Simulation summary

yttrium scandium nitride (YSc₄N₅) (space group R3̄m, No. 166), oxygen substitutional on nitrogen (O_N) (site 2 of 3), 1 in 15; PBEsol (remark: doubtful); energy of substitution: -3.1 eV